- amorphous multicomponent oxide with In, Ga and Zn cations in a mole ratio of 1:1:4, O atom (neighbours Zn at 1.90 Å (which has 4 O), Zn at 1.95 Å (4 O), Zn at 2.03 Å (4 O), Zn at 2.07 Å (4 O)), defect-free, melt-quenched sample 2, broadened by 1 eV, energy scale aligned to the experimental peak of ZnO: r2SCAN with a full core hole (remark: not checked against measurements; a learned potential made the glass) peak cross-section of the O K-edge absorption (1st of 3 peaks) 1.02 Mb, peak cross-section of the O K-edge absorption (2nd of 3 peaks) 0.85 Mb, peak cross-section of the O K-edge absorption (3rd of 3 peaks) 0.58 Mb
- amorphous multicomponent oxide with In, Ga and Zn cations in a mole ratio of 1:3:2, O atom (neighbours Ga at 1.84 Å (which has 4 O), Ga at 1.84 Å (4 O), Zn at 2.00 Å (4 O)), no defects, quench no. 1, restructured to lower energy, spectral broadening 1 eV, energy calibration based on the experimental peak position of ZnO: LAK with a full core hole on r2SCAN geometries (remark: not checked against measurements; a learned potential made the glass) peak cross-section of the O K-edge absorption (1st of 3 peaks) 1.12 Mb, peak cross-section of the O K-edge absorption (2nd of 3 peaks) 1.21 Mb, peak cross-section of the O K-edge absorption (3rd of 3 peaks) 0.36 Mb
- amorphous form of InGaZnO₄, O atom (neighbours Ga at 1.88 Å (which has 4 O), Zn at 1.97 Å (4 O), In at 2.06 Å (4 O); 2.78 Å from the defect) at an O vacancy (charge +2; the missing O was bonded to 3 In and 1 Ga; nearest metals Ga at 2.1 Å, In at 2.3 Å, In at 2.4 Å, In at 2.5 Å and Zn at 3.1 Å), broadening = 1 eV, energy calibrated to expt. ZnO peak: r2SCAN with a full core hole (remark: not checked against measurements; a learned potential made the glass; includes a lasting rearrangement of the glass) peak cross-section of the O K-edge absorption (1st of 2 peaks) 1.18 Mb, peak cross-section of the O K-edge absorption (2nd of 2 peaks) 0.82 Mb
- amorphous In-Ga-Zn oxide (In:Ga:Zn = 3:1:2), O atom (neighbours Zn at 1.96 Å (which has 4 O), Zn at 2.05 Å (4 O), In at 2.11 Å (5 O), In at 2.31 Å (6 O)), defect-free, quenched sample 1, 1 eV broadening, energy scale calibrated to ZnO's measured peak: r2SCAN with a full core hole (remark: not checked against measurements; a learned potential made the glass) peak cross-section of the O K-edge absorption (1st of 4 peaks) 0.91 Mb, peak cross-section of the O K-edge absorption (2nd of 4 peaks) 0.73 Mb, peak cross-section of the O K-edge absorption (3rd of 4 peaks) 0.63 Mb, peak cross-section of the O K-edge absorption (4th of 4 peaks) 0.41 Mb
- amorphous multicomponent oxide with In, Ga and Zn cations in a mole ratio of 1:3:6, O atom (neighbours Ga at 1.84 Å (which has 4 O), Ga at 1.88 Å (4 O), Zn at 1.98 Å (4 O); 3.63 Å from the defect) at an O vacancy (charge 0; the missing O was bonded to 2 Ga and 1 Zn; nearest metals Ga at 1.3 Å, Ga at 1.3 Å, Zn at 3.0 Å, Zn at 3.0 Å and Zn at 3.5 Å), broadening = 1 eV, energy calibrated to expt. ZnO peak: LAK with a full core hole on r2SCAN geometries (remark: not checked against measurements; a learned potential made the glass; includes a lasting rearrangement of the glass) peak cross-section of the O K-edge absorption (1st of 3 peaks) 1.13 Mb, peak cross-section of the O K-edge absorption (2nd of 3 peaks) 1.05 Mb, peak cross-section of the O K-edge absorption (3rd of 3 peaks) 0.46 Mb
- amorphous multicomponent oxide with In, Ga and Zn cations in a mole ratio of 4:1:1, O atom (neighbours Ga at 1.87 Å (which has 5 O), In at 2.10 Å (6 O), In at 2.10 Å (5 O); 2.39 Å from the defect) at an O vacancy (charge +2; the missing O was bonded to 3 In and 1 Zn; nearest metals In at 2.4 Å, In at 2.4 Å, In at 2.5 Å, Zn at 2.5 Å and Zn at 3.2 Å), broadening = 1 eV, energy calibrated to expt. ZnO peak: LAK with a full core hole on r2SCAN geometries (remark: not checked against measurements; a learned potential made the glass) peak cross-section of the O K-edge absorption (1st of 4 peaks) 1.24 Mb, peak cross-section of the O K-edge absorption (2nd of 4 peaks) 0.77 Mb, peak cross-section of the O K-edge absorption (3rd of 4 peaks) 0.60 Mb, peak cross-section of the O K-edge absorption (4th of 4 peaks) 0.46 Mb
- amorphous multicomponent oxide with In, Ga and Zn cations in a mole ratio of 3:1:1, O atom (neighbours Ga at 1.87 Å (which has 5 O), In at 2.18 Å (5 O), In at 2.25 Å (6 O), In at 2.30 Å (5 O)), defect-free, melt-quenched sample 3, broadened by 1 eV, energy scale aligned to the experimental peak of ZnO: r2SCAN with a full core hole (remark: not checked against measurements; a learned potential made the glass) peak cross-section of the O K-edge absorption (1st of 3 peaks) 1.13 Mb, peak cross-section of the O K-edge absorption (2nd of 3 peaks) 0.95 Mb, peak cross-section of the O K-edge absorption (3rd of 3 peaks) 0.35 Mb
- amorphous multicomponent oxide with In, Ga and Zn cations in a mole ratio of 1:1:2, O atom (neighbours Ga at 1.83 Å (which has 4 O), Zn at 1.92 Å (4 O), Zn at 1.95 Å (4 O)), defect-free, melt-quenched sample 4, broadened by 1 eV, energy scale aligned to the experimental peak of ZnO: r2SCAN with a full core hole (remark: not checked against measurements; a learned potential made the glass) peak cross-section of the O K-edge absorption (the only peak) 1.03 Mb
- amorphous Ga2O3, O atom (neighbours Ga at 1.84 Å (which has 4 O), Ga at 1.90 Å (5 O), Ga at 1.91 Å (5 O)), defect-free, quenched sample 1, 1 eV broadening, energy scale calibrated to ZnO's measured peak: r2SCAN with a full core hole (remark: not checked against measurements; a learned potential made the glass) peak cross-section of the O K-edge absorption (1st of 4 peaks) 1.17 Mb, peak cross-section of the O K-edge absorption (2nd of 4 peaks) 1.12 Mb, peak cross-section of the O K-edge absorption (3rd of 4 peaks) 0.66 Mb, peak cross-section of the O K-edge absorption (4th of 4 peaks) 0.37 Mb
- amorphous multicomponent oxide with In, Ga and Zn cations in a mole ratio of 4:2:3, O atom (neighbours Zn at 2.00 Å (which has 4 O), Zn at 2.04 Å (4 O), Zn at 2.05 Å (4 O), In at 2.11 Å (4 O)), defect-free, melt-quenched sample 4, broadened by 1 eV, energy scale aligned to the experimental peak of ZnO: r2SCAN with a full core hole (remark: not checked against measurements; a learned potential made the glass) peak cross-section of the O K-edge absorption (1st of 2 peaks) 0.68 Mb, peak cross-section of the O K-edge absorption (2nd of 2 peaks) 1.07 Mb
- amorphous In-Ga-Zn oxide (In:Ga:Zn = 5:1:6), O atom (of a hydroxyl; neighbours Zn at 1.94 Å (which has 4 O), Zn at 2.22 Å (5 O), In at 2.26 Å (6 O); H at 0.991 Å; 0.99 Å from the defect) at interstitial H (charge +1; as a hydroxyl; nearest metals Zn at 2.2 Å, Zn at 2.3 Å, Zn at 2.4 Å, In at 2.8 Å and In at 2.9 Å), 1 eV broadening, energy scale calibrated to ZnO's measured peak: r2SCAN with a full core hole (remark: not checked against measurements; a learned potential made the glass) peak cross-section of the O K-edge absorption (1st of 2 peaks) 1.44 Mb, peak cross-section of the O K-edge absorption (2nd of 2 peaks) 0.45 Mb
- amorphous In-Ga-O with In:Ga = 3:1, O atom (neighbours In at 2.05 Å (which has 5 O), In at 2.09 Å (6 O), In at 2.25 Å (6 O), In at 2.47 Å (6 O)), no defects, quench no. 1, restructured to lower energy, spectral broadening 1 eV, energy calibration based on the experimental peak position of ZnO: r2SCAN with half a core hole (remark: not checked against measurements; a learned potential made the glass) peak cross-section of the O K-edge absorption (1st of 3 peaks) 0.93 Mb, peak cross-section of the O K-edge absorption (2nd of 3 peaks) 0.85 Mb, peak cross-section of the O K-edge absorption (3rd of 3 peaks) 0.90 Mb